compound & functional & remark & energy at the penetration transition state, referenced to the free atom [eV] \\
\hline
one Mo atom on free-standing pristine monolayer GaSe & RPBE on r2SCAN+rVV10 geometries & the same calculation in r2SCAN+rVV10 missed its lab check; the top is a crossing of two electronic states & 0.05 \\